Simulation summary

Y4STe5 (space group C2/m) by HSE06 hybrid DFT (remark: doubtful) -> calculated Eg^dir 0.358 eV
MoWPt4 (space group C2/m), +1.6% (100) biaxial strain by r2SCAN meta-GGA -> calculated band-gap energy 0.00 eV
V3Ga3Al2 (space group Pmmm) by r2SCAN+SOC -> E_form -0.21 eV/atom
ZrPd2PtSi4 (space group Pm) by OFR2 -> average DOS within approximately ±0.2 eV of the Fermi level 0.403 states/eV per atom
Co2Cu4Al (space group R3m) by r2SCAN meta-GGA -> magnetization M 0.50 μB/atom
BaSn6 (space group Cmcm) by PET-OMAD-S (machine-learned potential) -> lowest zone-center optical phonon frequency (negative if imaginary) 15.43 1/cm
Co3Ag4Cu5 (space group P3m1) by GGA-PBEsol -> average volume per atom 13.1 Å^3/atom
NiPd2Fe (space group P4/mmm) by EAM (force field) -> bulk modulus 168 GPa